Compound, System, Theory, Remark, "Ionization energy of occupied level 15, counted from the highest, degenerate levels grouped [eV]", "Ionization energy of occupied level 16, counted from the highest, degenerate levels grouped [eV]", "Ionization energy of occupied level 17, counted from the highest, degenerate levels grouped [eV]", "Ionization energy of occupied level 18, counted from the highest, degenerate levels grouped [eV]", "Ionization energy of occupied level 19, counted from the highest, degenerate levels grouped [eV]", "Ionization energy of occupied level 20, counted from the highest, degenerate levels grouped [eV]"
gaseous SePhCl, name: chloro(phenyl)selenium, G0W0@ωB97X-D3(BJ)//ωB97X-D3(BJ), not checked against measurements, 20.1, 21.5, 24.0, 24.0, 25.7, 26.9